With sX-LDA, we obtain for rhombohedral TiSiC2 (space group R3m, #160) a calculated direct band gap of 1.943 eV.

Calculations on tetragonal Mg2SiO4 (magnesium orthosilicate) (space group I-42d, #122) (under an applied pressure of 6 GPa) with LDA yield a calculated direct band gap of 5.464 eV. As measured, Mg2SiO4 (forsterite, Pnma) at ambient pressure has a band gap of 8.4 eV (single crystal).

With r2SCAN+D3(BJ), we obtain for 2H-niobium diselenide (space group P63/mmc, #194) (+3% shear deformation between [1-100] and [0001]) a minimum optical phonon frequency ω_min at the Γ point (imaginary modes negative) of 17.59 cm^-1.

With r2SCAN+rVV10, we obtain for monoclinic CoInSi (space group P21/m, #11) (+3% biaxial (010) strain at constant perpendicular cell length) an average DOS within approximately ±0.2 eV of the Fermi level of 0.537 states/eV per atom, an E_strained − E_unstrained of 24.90 meV/atom and an average in-plane stress (tensile positive) of 8.019 GPa.

Calculations on tetragonal BaSnF4 (barium tetrafluorostannate) (space group P4/mmm, #123) with HSE06 yield a CBM effective mass of 0.52 mₑ.

Calculations on tetragonal W2Mo2Ge3Si5 (space group P4mm, #99) with PBEsol yield a volume per atom of 13.9 Å3/atom.

With PET-OMat-S (machine-learned potential), we obtain for orthorhombic Mg4NiRh (space group Cmmm, #65) (-3% biaxial (010) strain at constant perpendicular cell length) (remark: without LO-TO splitting) a highest phonon wavenumber at q = 0 (without LO–TO splitting) of 334 cm^-1.

With r2SCAN, we obtain for MgY3C (space group Pm-3m) (+1% uniaxial strain along [110]) a mass density of 4.022 g/cm³, an avg. NN distance r_NN of 2.703 Å, a distance from yttrium to the closest atom in its first coordination shell of 2.485 Å, a longest Y–X distance (X = first-shell neighbor) of 2.509 Å and an average strain perpendicular to the loading direction of -0.251 %.

Calculations on triclinic Ti4Ta4CrMo (space group P-1, #2) (-3.6% (001) biaxial strain) with HSE06 yield a volume per atom of 16.0 Å3/atom.

Calculations on Ag2GaBO4 (space group I-4) with N12-SX (remark: doubtful) yield a reciprocal of the direction-averaged inverse hole effective mass of 2.860 mₑ.

With HSE06, we obtain for monoclinic Sn2Te5 (space group C2/m, #12) a volume per atom of 36.7 Å3/atom.

Calculations on hexagonal Ir7Ru (space group P-6m2, #187) with r2SCAN yield an average DOS within approximately ±0.4 eV of the Fermi level of 1.124 states/eV per atom, a polycrystalline shear modulus in the Voigt-Reuss-Hill approximation of 156.5 GPa, an E_VRH of 411.8 GPa, an ω_max(Γ) of the simulation cell of 212.9 cm^-1, a ΔE_mix vs. P63/mmc Ru and P63/mmc Ir of -30.68 meV/atom and a Poisson's ratio (Voigt–Reuss–Hill average) of 0.316.